Task: estimate the r2SCAN meta-GGA result for Sr$_{2}$RuCuZn$_{6}$ (#12).
Answer: atomic volume 20.5 Å³ per atom

Q: What does DFT (PBEsol) give for Pu$_{4}$Sb$_{3}$P (#221)?
A: The ν$_{H}$ is 0.270, the aggregate compressional wave velocity V$_{P}$ is 3.371 km s⁻¹, the transverse sound velocity v$_{t}$ of the polycrystalline aggregate is 1.894 km s⁻¹ and the θ$_{D}$ from elastic constants is 207.9 K.

Q: What does DFT (PBEsol) give for a neutral Ba-site vacancy in Ba$_{2}$LiOsO$_{6}$ (#225) (40-atom cell, from the pure elements) (remark: doubtful: two programs disagree under PBEsol)?
A: The ΔE$_{f}$ is 6.38 eV.

Task: estimate the r2SCAN meta-GGA result for Te incorporated on the Cl sublattice (next to 1 Na and 1 Sc) in NaScIn$_{2}$Cl$_{6}$ (#146) (1 in 18).
Answer: substitution energy 2.69 eV

Task: estimate the DFT (PBEsol) result for RhPtCu$_{4}$ (#123).
Answer: bulk modulus B$_{0}$ 201 GPa

Q: What does DFT (PBEsol) give for Y$_{2}$AsSb (#194)?
A: The bulk modulus B$_{0}$ is 73 GPa.

Q: What does r²SCAN+rVV10 give for Al$_{3}$InPAsSb$_{2}$ (#38)?
A: The hole effective mass m$_{h}$* harmonically averaged over directions is 0.214 m₀.

Q: What does r2SCAN meta-GGA give for a neutral N interstitial in HfNb2VN4 (P3m1) (32-atom cell)?
A: The maximum host-atom displacement is 0.637 Å.

Task: estimate the r2SCAN meta-GGA result for neutral antisite Sb on the Mg sublattice (site 1 of 3) in Ba$_{2}$Mg$_{4}$Sn$_{3}$Sb (#115) (40-atom cell, from the pure elements) (remark: doubtful).
Answer: ΔE$_{f}$ 1.07 eV

Q: What does DFT (PBEsol) give for Nb$_{3}$WCr$_{8}$ (#156)?
A: The N(E) within ~0.4 eV of E$_{F}$ is 1.204 states/eV per atom.

Task: estimate the DFT (PBEsol) result for the neutral C interstitial in V$_{2}$MoFe (#123) (32-atom cell) (remark: doubtful: the average over energy may be far from the value at the Fermi level itself, and can even change the other way).
Answer: N(E) within ~0.4 eV of E$_{F}$ 0.760 states/eV per atom

Task: estimate the r2SCAN meta-GGA result for neutral antisite Si on the Cu sublattice (12-fold site) in ScCu$_{6}$Si$_{2}$ (#123) (36-atom cell, from the pure elements).
Answer: ΔE$_{f}$ -0.49 eV